Simulation summary

crystal	symmetry	theory	result
ScCu2Zn9	P6/mmm, #191	r²SCAN	unscreened Drude ħω_p 5.71 eV; lowest unscreened intraband plasma energy over electric-field directions 5.14 eV; lowest-energy plasmon 12.21 eV; −Re(ε)/Im(ε) at a wavelength of 633 nm 0.40; solar absorptance of an opaque sample 30 %; visible light transmittance of a 10 nm film 16 %
Li5Cr2O8	P-1, #2	HSE	computed lowest direct bandgap 0.47 eV